MoTaSe2Te2 [P-6m2, no. 187], +3.6% (0001) biaxial strain
functional: vdW-DF-cx
density of states within about 0.2 eV of the Fermi level: 0.602 states/eV per atom

hcp Ir [P63/mmc]
functional: MS2
density of states within about 0.2 eV of the Fermi level: 1.135 states/eV per atom
mean Fermi velocity: 5.565 10⁵ m/s

Sb2CoNiO6 [P4mm]
functional: r2SCAN+rVV10
density of states within about 0.2 eV of the Fermi level: 0.281 states/eV per atom
spin polarisation near the Fermi level: 15.73 %
largest spin moment on one atom: 1.227 μB

WMoN2 [P-6m2, no. 187], +1.6% (10-10) biaxial strain
functional: PBEsol
density of states within about 0.2 eV of the Fermi level: 0.548 states/eV per atom
energy relative to the unstrained cell: 12.20 meV/atom
mean in-plane stress, positive in tension: 11.99 GPa

Ni4SiGe3 [Pm, no. 6]
functional: optB88-vdW
density of states within about 0.2 eV of the Fermi level: 0.307 states/eV per atom

orthorhombic NiSi [Pnma, no. 62], biaxially strained by -3% in the (010) plane, cell otherwise fixed
functional: PBEsol
remark: doubtful: the k-mesh, or the interpolation on it, may be too coarse
density of states within about 0.2 eV of the Fermi level: 0.226 states/eV per atom

Ge3S2Te3Se, atomically thin sheet, same cell size and shape as Sn3S2Te3Se
functional: PBEsol
remark: doubtful
density of states within about 0.2 eV of the Fermi level: 0.262 states/eV per atom

AlNi2As [Pmc21, no. 26], -3% (010) biaxial strain
functional: LDA
density of states within about 0.2 eV of the Fermi level: 0.387 states/eV per atom

AuGaTe2 [C2/m]
functional: r2SCAN+D3(BJ)
density of states within about 0.2 eV of the Fermi level: 0.466 states/eV per atom
mean Fermi velocity: 8.439 10⁵ m/s

Sn5In [F222, no. 22], biaxially strained by +2% in the (001) plane, cell otherwise fixed
functional: LDA
density of states within about 0.2 eV of the Fermi level: 0.535 states/eV per atom

CsCl-type AgLi
functional: PW91
density of states within about 0.2 eV of the Fermi level: 0.296 states/eV per atom

ZnCoPb2S4 [P4/mmm, no. 123]
functional: BLYP
density of states within about 0.2 eV of the Fermi level: 0.559 states/eV per atom
spin polarisation near the Fermi level: -72.45 %
largest spin moment on one atom: 1.361 μB

InTi2C MAX phase
functional: PW91
density of states within about 0.2 eV of the Fermi level: 0.325 states/eV per atom

Co2BaCN [Fmmm, no. 69], +1.5% (001) biaxial strain
functional: PBE
density of states within about 0.2 eV of the Fermi level: 0.570 states/eV per atom
energy relative to the unstrained cell: 9.499 meV/atom
mean in-plane stress, positive in tension: 5.669 GPa

AgO [P42/mmc, no. 131]
functional: WC
density of states within about 0.2 eV of the Fermi level: 0.448 states/eV per atom
mean Fermi velocity: 3.555 10⁵ m/s

L12-ordered AgCu3, +2% (001) biaxial strain
functional: LDA
remark: doubtful
density of states within about 0.2 eV of the Fermi level: 0.274 states/eV per atom

CdSe [Fm-3m, no. 225]
functional: LDA
density of states within about 0.2 eV of the Fermi level: 0.333 states/eV per atom
mean Fermi velocity: 4.387 10⁵ m/s

AlNbTiC [P-6m2, no. 187], uniaxially strained by +1% along [0001]
functional: PBEsol
density of states within about 0.2 eV of the Fermi level: 0.342 states/eV per atom
energy relative to the unstrained cell: 1.042 meV/atom
uniaxial stress, positive in tension: 2.432 GPa

P2OSe2 [P4/nmm, no. 129], same cell size and shape as As2OSe2
functional: PBE+D3(BJ)
remark: doubtful
density of states within about 0.2 eV of the Fermi level: 0.095 states/eV per atom

Al3Cu2Ir [Cmmm, no. 65], +1.2% (001) biaxial strain
functional: LDA
density of states within about 0.2 eV of the Fermi level: 0.248 states/eV per atom
energy relative to the unstrained cell: 1.938 meV/atom
mean in-plane stress, positive in tension: 1.940 GPa

CdSiSe2 [P-6m2, no. 187], same cell size and shape as CdSiS2
functional: rSCAN
density of states within about 0.2 eV of the Fermi level: 0.280 states/eV per atom

NbRuBa2O6 [P4/mmm, no. 123], uniaxially strained by +1% along [110]
functional: PBEsol
density of states within about 0.2 eV of the Fermi level: 0.329 states/eV per atom
spin polarisation near the Fermi level: -14.22 %
largest spin moment on one atom: 0.726 μB
energy relative to the unstrained cell: 0.946 meV/atom
uniaxial stress, positive in tension: 2.425 GPa

Co3Mo [Pm-3m, no. 221]
functional: PBEsol
density of states within about 0.2 eV of the Fermi level: 0.856 states/eV per atom
mean Fermi velocity: 2.390 10⁵ m/s
spin polarisation near the Fermi level: -4.15 %
shear modulus (Hill average): 157.1 GPa
Young's modulus (Hill average): 398.8 GPa
elastic constant C11: 444.9 GPa

Ni3PdSiGe3 [Pm, no. 6], uniaxially strained by +1.2% along [100]
functional: LDA
density of states within about 0.2 eV of the Fermi level: 0.311 states/eV per atom
uniaxial stress, positive in tension: 2.051 GPa